Computed values

- LN-type ZnTiO3: DD-RSH-CAM with spin-orbit coupling computed excess of the least direct gap over the band gap by DD-RSH-CAM 0.09 eV
- Na3TeF (Pm-3m): DD-RSH-CAM with spin-orbit coupling computed excess of the least direct gap over the band gap by DD-RSH-CAM 0.11 eV